HfTiAg10 (I4/mmm), +0.5% uniaxial strain along [001]; AM05; density of states within about 0.4 eV of the Fermi level 0.573 states/eV per atom
trigonal Cd2Hg2SSe3 (P3m1, #156); WC; volume 28 Å³ per atom
tetragonal Pt4Ni5 (I4/m, #87); r²SCAN; energy of formation 0.0 eV per atom
trigonal CdSnCl6 (P312, #149); GGA-PBEsol; volume 24 Å³ per atom
tetragonal Ba2ZnF6 (I4/mmm, #139); GGA-PBEsol; mean electron mass 0.56 electron masses
hexagonal yttrium fluoride (P63/mmc, #194); SCAN; mean electron mass 2.40 electron masses
cubic In2Pb (Fm-3m, #225); r²SCAN; energy of formation 0.1 eV per atom
tetragonal Au3AgIn3Sb2 (I-4m2, #119), -2% biaxial strain in the (110) plane; r²SCAN; volume 24 Å³ per atom